Task: estimate the r2SCAN+rVV10 result for the reaction AlMe2(OiPr) → C5H12AlO* + H* (by C-H scission; AlMe2(OiPr) = isopropoxodimethylaluminium) at a full inhibitor layer of acetic acid (bound by AcOH → C2H3O2* + ½ H2; 6.7 per nm²), less one molecule per cell, on bare Cu(111) surface (1.48 nm² cell) (remark: the inhibitors move aside, over an unknown barrier).
Answer: Bader charge of the reacting Cu atom at the transition state 0.22 e, Bader charge of the reacting C atom at the transition state -0.86 e and Bader charge of the reacting H atom at the transition state -0.14 e